First-principles data

Formula & Symmetry & Case & Functional & Result \\
\hline
Ge$_3$C & P3m1 & (11$\bar{2}$0)-oriented surface, 7.1 Å film & GGA-PBE & electron affinity 4.30 eV \\
MoSSe & Cm & nanosheet, 1 layer & PBE+D3(BJ) & cleavage energy 0.54 J/m2 \\